Calculated properties

| Compound | Space group | Case | Functional | Remark | Result |
|---|---|---|---|---|---|
| dititanium nitride (Ti2N) | P42/mnm | Br_i, Br2 partial pressure of 1 bar, provided no compound precipitates | r²SCAN+rVV10 on rescaled r²SCAN geometries | not checked against measurements | common logarithm of the equilibrium Br-to-host atom ratio in solid solution at 100 °C -54.8; common logarithm of the equilibrium Br-to-host atom ratio in solid solution at 400 °C -32.5; common logarithm of the equilibrium Br-to-host atom ratio in solid solution at 800 °C -22.1 |
| Pd_1 on monolayer MoSe2 | - | not reacted with the substrate | PBEsol | the same calculation in r2SCAN+rVV10 missed its lab check | binding energy relative to the free atom (positive = bound) 2.59 eV |
| vapor-phase conversion of ReF6 and BH3 into ReHF5 and BH2F by exchange of ligands | - | - | CCSD(T)//ωB97X-D3(BJ) | not checked against measurements; strong spin-orbit coupling is left out; its basis overbinds saddles with such heavy atoms, so the barrier is probably too low | H(TS) − H(separated reactants) at 298 K, doublet path, step 2 of 2 -44.6 kJ/mol |
| amorphous Al2O3 on amorphous In3GaZn2O8 | - | O atom (bonded to 2 Al at 1.77 to 1.79 Å and 1 In at 2.18 Å; 2.6 Å from the defect's centre; 2.2 Å into the amorphous Al2O3 from the interface) at an O vacancy (charge +2; 1.2 Å into the amorphous Al2O3 from the interface) in a stack | r²SCAN ΔSCF on HSE06 geometries | atoms' shifts narrowly missed their lab check; one small model of the interface; includes a wider rearrangement of the stack | O 1s binding energy shift with respect to the same atom without the defect 0.04 eV |
| a-MgSiO3 | - | one H2O molecule, static, min.-energy site, 1 cell, d(center–nearest atom) = 1.61 Å in pristine glass, min. contact d(H···O) = 1.29 Å | r²SCAN+rVV10 | a learned potential made the glass; bonds of the glass change; for the intact gas, which may also react with the glass | ω_harm of the guest (highest mode, fixed host) 3730 cm^-1; 2nd highest harmonic vibrational wavenumber of the guest in the rigid glass 1610 cm^-1; 3rd highest harmonic frequency of the guest (host atoms fixed) 1520 cm^-1; 4th highest harmonic normal-mode frequency of the gas species with the glass network fixed 1210 cm^-1; 5th highest harmonic normal-mode frequency of the gas species with the glass network fixed 910 cm^-1; 6th highest harmonic normal-mode frequency of the gas species with the glass network fixed 700 cm^-1 |
| adsorbate-free Cu(111) | - | Si atom (bonded to O and 3 C) of intact adsorbed SiMe3(OH), surface coverage 1.14 nm⁻² | PBEsol ΔSCF on r²SCAN+rVV10 geometries | not checked against measurements; the hole is probably overscreened in this small cell | core-level Si 2p3/2 binding-energy shift (relative to Si bonded to O and 3 C in gaseous SiMe3(OH), after adding the adsorbate-free surface's work function) -0.35 eV |
| polar o-ZrO2 with 6.25% of the cations replaced by Nd and 1.56% of the O sites left vacant as compensation | - | (111) film, 0% biaxial strain, one Zr30Nd2O63 SQS, lowest-barrier unconstrained switching path found, 32 f.u. | HSE06 on r²SCAN+rVV10 geometries | 4f levels left out | calculated Eg (at the transition state) 5.11 eV |
| rutile (titanium dioxide) | - | Ni_Ti, total spin moment of 0 μB in the 0 charge state and 1 μB in the -1 charge state | r²SCAN + one-dimensional multiphonon theory with HSE06 coupling | the same atoms are lower as another defect; the spin is unsure; a lower electronic state was found; depends on the cell's size; the host also self-traps holes; other routes probably dominate; such values missed their lab check badly, and real capture can be far faster | σp (direct multiphonon, 300 K, q = -1) 6.9e-20 cm² |
| non-crystalline HfO2 carrying 6.7 fluorine atoms per nm² of surface | - | surface Hf atom (bonded to 3 O and 3 F, and to Cl of the adsorbate; 2.7 Å below the adsorbate-free surface's top heavy atom) beside reacted Si2Cl6 (split into Cl5FSi2 (with F from the slab, on Hf) and Cl (on Hf)), surface coverage 0.84 nm⁻² | HSE06 ΔSCF on r²SCAN+rVV10 geometries | its lab check passed, but had no case like this; one small patch, and a learned potential made the glass; the surface is metastable, as it has a lower form; other products may be lower; less sure for a transition metal in a compound | EB(Hf 4f7/2) − EB(substrate Hf 4f7/2) 0.91 eV |
| one Sr interstitial in porous carbon-doped oxide (SiCOH) with a methyl-to-Si ratio of 2/3 | - | q = +1, midgap Fermi level, mean over the most stable site in each supercell | DD-PBE0 on r²SCAN geometries | not checked against measurements; the glass is a bond-switching model | dissolution energy with respect to a free Sr atom -2.63 eV |
| IGZO (InGaZnO4) | P2/m | (Sn_Ga + F_i) complex, cation-ordered cell, M = 1 μB at charge +1, M = 0 μB at charge 0 | HISS + one-dimensional multiphonon theory with HSE06 coupling | one vibration describes it poorly; from an extrapolated curve; other routes probably dominate; such values missed their lab check badly, and real capture can be far faster | σp (direct multiphonon, 300 K, q = 0) 2.5e-17 cm² |
| exit-channel complex of the protolysis PtH3F3(g) + H2(g) → PtH4F2(g) + HF(g) | - | spin triplet | ωB97M-V//ωB97X-D3(BJ) | not checked against measurements; a species has a lower, rearranged form; strong spin-orbit coupling is left out | enthalpy relative to the separated reactants at 298 K -142.3 kJ/mol |
| RuAl | Pm-3m | Os migration by the vacancy mechanism, on Ru's site, paired with a vacancy of Ru, rich limits set by the pure elements or spontaneous vacancies, ignoring other compounds | PBEsol on r²SCAN geometries | the same calculation in r2SCAN missed its lab check; diffusion in real samples may be far faster | Ea for diffusion, equilibrium cv, Ru-rich 4.44 eV; Ea for diffusion, equilibrium cv, Al-rich 3.19 eV |
| ordered Hf0.5Zr0.5O2 | Pc | (Al_Zr + V_O) complex, polar orthorhombic phase, Hf and Zr in alternate (001) planes, charge 0, spin 1/2, on the O site with 2 Hf and 2 Zr at a mean 2.19 Å, about C1 symmetry, nucleus: Zr with 6 O at 2.04 to 2.24 Å, with the most spin | DD-PBE0 on HSE06 geometries | hardly checked against measurements for such a metal; much of the isotropic part may be the PAW potential's error; the isotropic part is numerically unsure by about 3 MHz; the orbital term is left out, and may be large; the isotropic part lacks core polarization | isotropic hyperfine parameter a for zirconium-91 -80.6 MHz |
| decomposition of surface-bound CH2CHCH2 to surface-bound CH2CHCH and hydrogen adatom on Pt(111) | - | - | optB88-vdW//rev-vdW-DF2 | the same calculation in rev-vdW-DF2 missed its lab check | forward activation barrier from the adsorbed reactant 0.98 eV |
| Si(111), with one OH on each top Si atom | - | ordered monolayer of the aminosilane C14H16F17NSi (O-H* + R-SiMe2(NMe2) → O-SiMe2R* + HNMe2, R = 1H,1H,2H,2H-perfluorodecyl), 2.23 molecules per nm², 2 per cell | BEEF-vdW on rev-vdW-DF2 geometries | this kind of calculation missed its lab check; such changes were mostly too negative | work function shift ΔΦ on coating (vacuum-level step, excluding band bending) 0.47 eV |
| α-quartz silica | P3221 | (Al_Si + Sn_Si) complex, charge +1, spin 1, about C1 symmetry, nucleus: O with 1 Si at 1.61 Å and 1 Al at 1.67 Å, 2.83 Å from the atom with the most spin | DD-PBE0 on HSE06 geometries | HSE06, which gave the structure, may spread the hole too far | isotropic hyperfine interaction with the oxygen-17 nucleus -2.83 MHz; A_dip(¹⁷O) (A∥ = A_iso + 2A_dip) -3.83 MHz; ¹⁷O quadrupolar coupling constant CQ -3.66 MHz; Voronoi atomic spin population ρ 0.051 electrons |
| aqueous complexation reaction [Ti(H2O)6]³⁺ + HPO4²⁻ = [Ti(H2PO4)(OH)(H2O)4]⁺ + H2O | - | ligand, in any protonation state: phosphate | PBE0-D3(BJ)/SMD//B3LYP-D4 with no outer waters | the same calculation in ωB97M-V/SMD missed its lab check; the method's mean absolute error on like measurements is 10.0 log units | log10 of the stability constant at 25 °C 26.4 |
| W-doped rutile GeO2 (P42/mnm) with 2.08% of the Ge sites substituted (7.5×10²⁰ cm⁻³) | - | neutral dopants repeated periodically, r2SCAN lattice constants of the undoped host, site symmetry mmm (D2h), SOC neglected | r2SCAN | not checked against measurements; another form is close in energy, and other methods may prefer it; dopant states pin the Fermi level, so the carrier count is an estimate | magnetic moment per dopant atom 1.93 Bohr magnetons; local magnetic moment of W 1.45 Bohr magnetons; magnetic moment on the nearest neighbors of W 0.04 Bohr magnetons |
| hydroxylated (-111) surface of monoclinic ZrO2 with 4.5 bridging OH groups per nm² | - | F atom (bonded to C; one of 7 alike) of intact adsorbed octafluorocyclobutane, surface coverage 0.75 nm⁻² | r²SCAN ΔSCF on r²SCAN+rVV10 geometries | its lab check passed, but had no case like this | EB(F 1s) (adsorbate-free surface E_vac = 0, calibrated to one experimental line) 694.19 eV |
| ordered AlSb0.75As0.25 | P-43m | B_Al, atomically ordered alloy | r²SCAN+rVV10 | - | Bader charge of the B atom in charge state 0 -0.16 e |
| reaction chd* → cyclo[CH2CHCHCHCHCH]* + H* on Ir(111) precovered with 1.9 (MeCp) per nm² | - | 1.61 nm² cell, chd: 1,3-cyclohexadiene | harmonic transition-state theory on rev-vdW-DF2 | this method missed its lab check on clean surfaces' barriers; may be too fast, as any rise to the separated fragments isn't counted | log10 k_fwd (s⁻¹) at 200 °C 7.3; log10 k_fwd (s⁻¹) at 300 °C 8.3; log10 k_fwd (s⁻¹) at 400 °C 9.1 |
| indium phosphide (InP) | F-43m | Be interstitial at the P-core 30° Shockley partial dislocation, Burgers vector 1/6⟨112⟩, line along ⟨110⟩, glide plane (111), core structure: glide set, with its core atoms paired along the line, one defect per 16.7 Å of line | dielectric-dependent r²SCAN hybrid on r²SCAN geometries | the same calculation in r2SCAN missed its lab check in Si | binding energy to the dislocation (positive = attractive) for a mid-gap Fermi level, charge state 0 at the core and +2 in the bulk 1.79 eV |
| O-vacancy complex with 2 N in place of 2 neighboring O, near the interface between amorphous HfO2 and the amorphous In2O3 beneath it | - | 1.0 Å into the a-HfO2 from interface 1 | HSE06 | one site in one model; the defect moves or rebonds away from this site; this method missed its lab check | isotropic part of the 14N hyperfine tensor at the atom with the largest spin, charge state +1 21.5 MHz |